Calculated properties

crystal; space group; system; functional; result
ScPd2Zn2; C2/m, No. 12; (110)-oriented surface, terminated by half a plane of Sc over Zn; DFT-r2SCAN; Sc surface-atom displacement along the outward normal, referenced to the slab center -0.25 Å
YHf2N3; P-3m1, No. 164; (10-11)-oriented surface, terminated by half a plane of Y over N; DFT-r2SCAN; Y surface-atom displacement along the outward normal, referenced to the slab center 0.16 Å
ZnInON; Pmc21; (110) surface, ending in ZnInON over ZnInON; DFT-r2SCAN; "Zn surface-atom displacement along the outward normal, referenced to the slab center -0.24 Å; N surface-atom displacement along the outward normal, referenced to the slab center 0.28 Å; O surface-atom displacement along the outward normal, referenced to the slab center -0.08 Å; In surface-atom displacement along the outward normal, referenced to the slab center -0.36 Å"
CrRh2Te4; C2/m, No. 12; (20-1)-oriented surface, terminated by Te over Rh; DFT-r2SCAN; Te surface-atom displacement along the outward normal, referenced to the slab center -0.02 Å
MoSe2; P-6m2; (0001) surface, ending in Se over Mo; r2SCAN+rVV10; Se surface-atom displacement along the outward normal, referenced to the slab center 0.00 Å
Sr2InTaO6; C2/m, No. 12; (001)-oriented surface, terminated by half a plane of In over O; DFT-r2SCAN; In surface-atom displacement along the outward normal, referenced to the slab center -0.64 Å
InAsS; P2_1/m, No. 11; (100)-oriented surface, terminated by S over In; r2SCAN+rVV10; S surface-atom displacement along the outward normal, referenced to the slab center 0.09 Å
Mg2NbRh3; P-3m1, No. 164; (0001)-oriented surface, terminated by half a plane of Rh over Mg; DFT-r2SCAN; Rh surface-atom displacement along the outward normal, referenced to the slab center -0.41 Å
tetragonal CsPb2Cl5; -; (101)-oriented surface, terminated by half a plane of Cl over Cl and Pb; r2SCAN+rVV10; Cl surface-atom displacement along the outward normal, referenced to the slab center -0.01 Å
double perovskite Sr2NiReO6; -; (101)-oriented surface, terminated by half a plane of Ni over O; DFT-r2SCAN; Ni surface-atom displacement along the outward normal, referenced to the slab center -0.61 Å
TmNiGa4; Cmcm; (112) surface, ending in Ga over Ni; DFT-r2SCAN; Ga surface-atom displacement along the outward normal, referenced to the slab center -0.08 Å
NH4AgMoS4; I-4, No. 82; (100)-oriented surface, terminated by S over S and H; r2SCAN+rVV10; S surface-atom displacement along the outward normal, referenced to the slab center 0.01 Å